DFT results

* MoFe2Rh5 [I4/mmm]: r²SCAN nearest neighbours (Fe–Rh) 2.59 Å, nearest neighbours (Mo–Rh) 2.69 Å, nearest neighbours (Rh–Rh) 2.69 Å
* Zr12InAl3 [P4/mmm]: r²SCAN resistivity times mean free path along worst axis 18.2 ×10⁻¹⁶ Ω m²
* Sc5Cu2Te [I4/mcm]: r²SCAN absorption of a small sphere in water (400 to 700 nm) 21 μm²/μm³, absorption of a small sphere in water (700 to 1350 nm) 6.6 μm²/μm³
* GdOs2Al2B [P4/mmm]: r²SCAN states at Fermi level with spin-orbit coupling 0.37 per eV per atom
* Cs6AuH4 [Cmcm]: r2SCAN+rVV10 states at the Fermi level per eV per atom of its element (Au 5d) 0.005, states at the Fermi level per eV per atom of its element (H 1s) 0.039
* Y3IrGa3 [C2/m]: r²SCAN states at the Fermi level 0.39 per eV per atom
* PtPS4 [P-1]: r2SCAN+rVV10 mean Bader charge (Pt) 0.38 e, mean Bader charge (P) 1.54 e, mean Bader charge (S) -0.48 e
* Rb3Sn2(SO4)2Cl3 [C2/m]: r²SCAN bulk modulus 21 GPa
* Fe2AsS3 [Pm]: r²SCAN mean Bader charge (Fe) 0.72 e, mean Bader charge (As) 0.12 e, mean Bader charge (S) -0.52 e
* YCrAl11 [C2/m]: r²SCAN field gradient Vzz (Y) -3.50 ×10²¹ V/m², field gradient's asymmetry (Y) 0.48, field gradient Vzz (Cr) 1.44 ×10²¹ V/m², field gradient's asymmetry (Cr) 0.28, quadrupole coupling size (Cr) 5.22 MHz, highest NQR line (Cr) 2.65 MHz
* NiGaS2 [I2_12_12_1]: r²SCAN volume 18.0 Å³/atom
* Mg7In12Ga [R-3]: r²SCAN electrons per atom (filled shells, Ga 4p) 2.6, band centre from the Fermi level (filled shells, Ga 4p) -2.92 eV
* Cs4MnBr6 [R-3c]: r2SCAN+U+rVV10 electrons per atom (filled shells, Cs 5p) 6.0, band centre from the valence band top (filled shells, Cs 5p) -6.90 eV, electrons per atom (filled shells, Mn 3d) 5.2, band centre from the valence band top (filled shells, Mn 3d) -2.95 eV, electrons per atom (filled shells, Br 4p) 5.7, band centre from the valence band top (filled shells, Br 4p) -1.21 eV
* Nb2RhTe6 [C2/m]: r2SCAN+rVV10 permittivity at 633 nm (ε1) 5.4, permittivity at 633 nm (ε2) 11
* TiCo4Pt [F-43m]: r²SCAN magnetisation 1.01 T, spin polarisation at Fermi level -58 %
* La2Ga3Al5 [Ibam]: r²SCAN (remark: metallic, and in good metals electrons carry most of the heat) bulk over shear modulus 2.58, longitudinal sound speed 4.78 km/s, transverse sound speed 2.42 km/s, mean sound speed 2.71 km/s, Debye temperature 294 K, minimum lattice thermal conductivity 0.71 W/(m K)